Task: estimate the r2SCAN result for an ordered alloy with Ca on 1 of 16 Cu sites in Cu (Fm-3m) (neutral Cu15Ca cell of symmetry Im-3m, in tension along [110], other stresses relaxed).
Answer: elastic strain energy per atom under a tensile strain of 1% 0.4 meV per atom, elastic strain energy per atom under a tensile strain of 2.5% 2.3 meV per atom, elastic strain energy per atom under a tensile strain of 3.8% 4.5 meV per atom, elastic strain energy per atom under a tensile strain of 4.4% 5.8 meV per atom, elastic strain energy per atom under a tensile strain of 5% 7.2 meV per atom and elastic strain energy per atom under a tensile strain of 6.1% 9.8 meV per atom

Q: What does DD-PBE0 on HSE06 geometries give for a defect pair of a Mg atom occupying a B lattice site and a N antisite on the B site in h-boron nitride (P6_3/mmc) (q=0, S=1/2, approx. C1, expt. lattice)?
A: The total boron spin population is 0.12 electrons, the total magnesium spin population is 0.01 electrons and the total nitrogen spin population is 0.87 electrons.